HfCr3Al2C2 [P3m1] by r2SCAN => electronic density of states near the Fermi level (within about 0.2 eV) 0.577 states/eV per atom, Hill shear modulus 130.0 GPa, E_Hill 314.4 GPa, C11 346.2 GPa, C12 83.00 GPa, C13 110.9 GPa
niobium vanadium boride (Nb2V2B3) [C2/m] by SCAN+rVV10 => electronic density of states near the Fermi level (within about 0.2 eV) 0.407 states/eV per atom
NbO [Pm-3m], +6.75% shear strain between [001] and [110] by PBEsol => electronic density of states near the Fermi level (within about 0.2 eV) 0.405 states/eV per atom, strain energy Es 19.81 meV atom⁻¹, shear stress τ 7.560 GPa
Mg4ZnGa [P4/mmm], +3% uniaxial strain along [100], other dimensions held by optB88-vdW => electronic density of states near the Fermi level (within about 0.2 eV) 0.384 states/eV per atom
Pd-In compound Pd7In [I4/mmm], pressure: 2.5 GPa by LDA (VWN) => electronic density of states near the Fermi level (within about 0.2 eV) 1.295 states/eV per atom
PuTe [Pm-3m] by r2SCAN => electronic density of states near the Fermi level (within about 0.2 eV) 0.897 states/eV per atom, mean Fermi velocity ⟨vF⟩ 2.058 10⁵ m/s, spin polarization around the Fermi energy 99.61 %, highest spin moment of any atom 5.619 Bohr magnetons
La-Y-Co-In compound LaY3Co2In2 [Cm], biaxial ε∥ = +1%, (001) plane by WC => electronic density of states near the Fermi level (within about 0.2 eV) 0.721 states/eV per atom
TlFeSe2 [C2/m], -3% uniaxial strain along [010] by vdW-DF (remark: not the ground state; doubtful) => electronic density of states near the Fermi level (within about 0.2 eV) 0.729 states/eV per atom